HSE06 + spin-orbit coupling gives the junction between AlAs and InₓAl₁₋ₓP (x = 0.4375), coherently strained to (001)-oriented GaAs a conduction band offset Ec(In₀.₄₃₇₅Al₀.₅₆₂₅P) − Ec(AlAs) of 0.023 eV.
HSE06 + spin-orbit coupling predicts that the junction between In₀.₄₃₇₅Al₀.₅Ga₀.₀₆₂₅P and GaAs, coherently strained to (110)-oriented GaAs has a conduction band offset Ec(GaAs) − Ec(In₀.₄₃₇₅Al₀.₅Ga₀.₀₆₂₅P) of -0.188 eV.
HSE06 + spin-orbit coupling predicts that the junction between Si₁₋ₓGeₓ (x = 0.5625) and Si₁₋ₓSnₓ (x = 0.125), coherently strained to (001)-oriented Ge (remark: the electron barrier from the first layer into the second missed its lab check) has a conduction band offset Ec(Si₀.₈₇₅Sn₀.₁₂₅) − Ec(Si₀.₄₃₇₅Ge₀.₅₆₂₅) of -0.189 eV, a valence band offset Ev(Si₀.₄₃₇₅Ge₀.₅₆₂₅) − Ev(Si₀.₈₇₅Sn₀.₁₂₅) of 0.219 eV and a computed band gap of Si₀.₈₇₅Sn₀.₁₂₅ of 0.733 eV.
HSE06 + spin-orbit coupling gives the junction between AlAs₀.₃₇₅P₀.₁₈₇₅Sb₀.₄₃₇₅ and AlAs₁₋ₓPₓ (x = 0.5), coherently strained to (001)-oriented AlAs (remark: the electron barrier from the first layer into the second and hole barrier from the first layer into the second missed their lab checks) a conduction band offset Ec(AlAs₀.₅P₀.₅) − Ec(AlAs₀.₃₇₅P₀.₁₈₇₅Sb₀.₄₃₇₅) of -0.136 eV.
HSE06 + spin-orbit coupling predicts that the junction between In₀.₂₅Al₀.₇₅As₀.₁₂₅P₀.₈₇₅ and In₀.₀₆₂₅Al₀.₉₃₇₅P₀.₆₈₇₅Sb₀.₃₁₂₅, coherently strained to (001)-oriented GaAs has a conduction band offset Ec(In₀.₀₆₂₅Al₀.₉₃₇₅P₀.₆₈₇₅Sb₀.₃₁₂₅) − Ec(In₀.₂₅Al₀.₇₅As₀.₁₂₅P₀.₈₇₅) of -0.030 eV.
HSE06 + spin-orbit coupling gives Al0.9375Ga0.0625P0.375Sb0.625/InP on InP(001) (remark: the electron barrier from the first layer into the second and hole barrier from the first layer into the second missed their lab checks) a conduction band offset Ec(InP) − Ec(Al₀.₉₃₇₅Ga₀.₀₆₂₅P₀.₃₇₅Sb₀.₆₂₅) of -0.571 eV.
HSE06 + spin-orbit coupling gives the junction between Si₀.₄₃₇₅Ge₀.₄₆₈₇₅Sn₀.₀₉₃₇₅ and Ge, coherently strained to (001)-oriented Ge (remark: the electron barrier from the first layer into the second missed its lab check) a conduction band offset Ec(Ge) − Ec(Si₀.₄₃₇₅Ge₀.₄₆₈₇₅Sn₀.₀₉₃₇₅) of 0.084 eV.
HSE06 + spin-orbit coupling predicts that the junction between In₀.₄₃₇₅Ga₀.₅₆₂₅As₀.₃₁₂₅Sb₀.₆₈₇₅ and InₓAl₁₋ₓSb (x = 0.5625), coherently strained to (001)-oriented InAs₀.₅₆₂₅Sb₀.₄₃₇₅ (remark: a layer has next to no gap) has a conduction band offset Ec(In₀.₅₆₂₅Al₀.₄₃₇₅Sb) − Ec(In₀.₄₃₇₅Ga₀.₅₆₂₅As₀.₃₁₂₅Sb₀.₆₈₇₅) of 0.766 eV and a computed band gap of In₀.₄₃₇₅Ga₀.₅₆₂₅As₀.₃₁₂₅Sb₀.₆₈₇₅ of 0.026 eV.
HSE06 + spin-orbit coupling gives the junction between InₓGa₁₋ₓAs (x = 0.3125) and InₓGa₁₋ₓAs (x = 0.5), coherently strained to (001)-oriented InP a conduction band offset Ec(In₀.₅Ga₀.₅As) − Ec(In₀.₃₁₂₅Ga₀.₆₈₇₅As) of -0.081 eV.
HSE06 + spin-orbit coupling gives the junction between In₀.₁₈₇₅Al₀.₈₁₂₅As₀.₂₅Sb₀.₇₅ and AlₓGa₁₋ₓSb (x = 0.9375), coherently strained to (110)-oriented GaSb a conduction band offset Ec(Al₀.₉₃₇₅Ga₀.₀₆₂₅Sb) − Ec(In₀.₁₈₇₅Al₀.₈₁₂₅As₀.₂₅Sb₀.₇₅) of -0.022 eV.